HSE06 ΔSCF on r2SCAN+rVV10 geometries run on clean amorphous HfO2, C atom (in C2H5S; bonded to 2 H, C and S) of reacted EtSH (split into C2H5S (on Hf) and H (on O)), coverage 0.84 per nm² (remark: its lab check passed, but had no case like this; one small patch, and a learned potential made the glass; other products may be lower) finished: binding energy Eb of the carbon 1s level with respect to the vacuum level of the surface without adsorbates (calibrated to one measured line) = 289.86 eV
DFT-r2SCAN run on amorphous In-Ga-Zn oxide (In:Ga:Zn = 1:2:1), O atom (bonded to 1 In, 1 Ga and 1 Zn; 2.90 Å from the defect) at an O vacancy holding one H (charge -1; as H on metal; the missing O was bonded to 1 In and 2 Ga; nearest metals Ga at 1.7 Å, Ga at 2.1 Å, Ga at 2.5 Å, In at 3.2 Å and In at 3.4 Å) (remark: not checked against measurements; a learned potential made the glass; metals trap two of the electrons, and in HSE06 such forms are almost never as stable as charge +1; includes a lasting rearrangement of the glass; without the cell's charged background, about 0.2 eV higher per unit of positive charge; with the core hole its sign may differ) finished: ΔEB(O 1s, initial state) with respect to the pristine-film O average = -0.56 eV, O 1s binding energy shift in the initial-state approximation, relative to the same atom without the defect = -0.04 eV
DLPNO-CCSD(T)/CBS//B3LYP-D4 plus ωB97M-V/SMD solvation with no outer waters and a literature proton hydration energy run on the aqueous equilibrium [Pb(H2PO4)(H2O)4]⁺ ⇌ [Pb(HPO4)(H2O)4] + H⁺, ligand, in any protonation state: phosphate (remark: the same calculation in ωB97M-V/SMD missed its lab check; the method's mean absolute error on like measurements is 4.4 log units) finished: ionisation constant pKa at 25 °C = 5.5
LAK on r2SCAN geometries run on amorphous In-Ga-Zn-O (In:Ga:Zn = 1:4:1), Ga atom (bonded to 4 O at 1.81 to 1.86 Å), defect-free, quenched sample 8 (remark: such values missed their lab check; a learned potential made the glass) finished: ⁷¹Ga quadrupole coupling constant (C_Q) = 18.0 MHz